When TaSi$_{2}$ (P6/mmm) is calculated with SCAN (remark: doubtful: it includes the strain energy of another functional's geometry), the energy relative to the Fddd structure is 484.5 meV/atom.
We ran r2SCAN on α-cristobalite SiO2 (P41212) (remark: doubtful: it includes the strain energy of another functional's geometry) and found that its energy relative to the Fddd structure is -7.08 meV/atom.